YO(OH) in P21/m by r²SCAN → ρ 4.58 g/cm³, formation energy ΔE$_{cp}$ relative to the most competing phases -25 meV atom⁻¹, atomisation energy per atom 5.90 eV atom⁻¹
Zr5CuBi3 in P63/mcm by r²SCAN → G 63 GPa, Young's modulus (Y) 159 GPa
As$_{4}$Se$_{3}$ in Pnma, #62 by r2SCAN+rVV10 → theoretical energy gap 1.52 eV
Al$_{2}$Ni$_{5}$Fe in Pbam, #55 by r²SCAN → net magnetic moment μ 0.51 μB/atom
NbGdBa$_{2}$O$_{6}$ in I4/m, #87 by r²SCAN → ρ 6.71 g/cm³, formation energy ΔE$_{cp}$ relative to the most competing phases -56 meV atom⁻¹, atomisation energy per atom 6.50 eV atom⁻¹
SnBeCu$_{2}$Te$_{4}$ in I$\bar{4}$2m, #121 by HSE06 → theoretical E$_{g}$^dir 0.40 eV, theoretical electronic band gap E$_{g}$ with SOC included 0.08 eV
AlGa$_{2}$Ho$_{6}$ in Immm, #71 by r²SCAN → cell volume per atom 26.2 Å³/atom
CoB in Pnma, #62 by BEEF-vdW → ρ 7.42 g/cm³, formation energy ΔE$_{cp}$ relative to the most competing phases -146 meV atom⁻¹, DOS at E$_{F}$ 0.16 per eV per atom [experimental value: density 7.32 g/cm³ (theoretical density)]
AgMn$_{8}$Sr$_{8}$Na$_{7}$H$_{48}$ in Cm, #8 by r²SCAN → cell volume per atom 11.2 Å³/atom
Zr2TaC3 in I4/mmm, interstitial F by r²SCAN (remark: with one C atom pushed out of its site) → V(host + one F atom) − V(host) 14.7 Å³
CaReN3 in C2/c by HSE06 → theoretical E$_{g}$^dir 3.03 eV, ρ 5.68 g/cm³, formation energy ΔE$_{cp}$ relative to the most competing phases -18 meV atom⁻¹
Ag₂BeS₄Si in I4̄ by HSE06 → theoretical energy gap 3.43 eV
CaCu5In in Pnma, (011) surface by the study of adsorption in HSE06 (starting from r2SCAN's structures) → energy of adsorption of COOH from the Heyd–Scuseria–Ernzerhof (HSE06) functional -1.69 eV, energy of adsorption of HCOO from the Heyd–Scuseria–Ernzerhof (HSE06) functional -2.74 eV, COOH adsorption energy minus HCOO adsorption energy with the HSE06 hybrid functional 1.050 eV
ZrSrTeO$_{6}$ in P312, #149 by r²SCAN → electronic part of the relative permittivity (ε$_{el}$) 3.41, lowest zone-centre optical mode frequency 91 cm^-1, highest phonon frequency at Γ with the non-analytical term correction 719 cm^-1
Zr$_{8}$Al$_{4}$InFe$_{3}$Ca$_{12}$Si$_{4}$O$_{48}$ in C2, #5 by r2SCAN+U (remark: the magnetic order is undecided) → largest site-resolved magnetic moment 3.79 μ_B, net magnetization 0.06 T, energy change from FM to the most stable non-FM ordering -6 meV per magnetic atom
Y2Sc3Rh2 in C2/m by r²SCAN → E$_{f}$ -0.60 eV atom⁻¹